Crystal  Space group  Case  Functional  Remark  Result
monoclinic Cu2MgSSiTe3  #8  I_Te (site 1 of 2), substituted fraction x = 1/12  PET-OMat-S (machine-learned potential)  -  substitution energy 0.68 eV
tetragonal Ge3LaOs (100) surface  #107  t_film = 8.8 Å  WC  doubtful: it includes the strain energy of another functional's geometry  surface energy 1.32 J/m^2
orthorhombic InMgSc3 (010) surface  #63  t_film = 10.3 Å  DFT-PBEsol  -  electronic DOS in a window of about ±0.2 eV centered on the Fermi energy 1.677 states/eV per atom
tetragonal Cu2MgSnTe4  #121  -  M06-SX  doubtful  computed width of the largest electronic gap close to E_F 1.152 eV
monoclinic GaS2SbTe  #9  I_Te, substituted fraction x = 1/6  DFT-PBEsol  -  a 10.55 Å; lattice parameter b 9.070 Å; c lattice constant 7.175 Å; average distance from the dopant site to its nearest neighbor 2.604 Å; change in average atomic volume 4.770 %
hexagonal La5OSi3  #193  F_O, substituted fraction x = 1/4  DFT-r2SCAN  -  substitution energy 0.17 eV
cubic Ba4LaO12Sn3  #229  -  HISS  -  electronic DOS in a window of about ±0.4 eV centered on the Fermi energy 0.599 states/eV per atom
trigonal In3Ni2  #164  Mn_In (11-fold site), substituted fraction x = 1/18  DFT-PBEsol  -  substitution energy 0.94 eV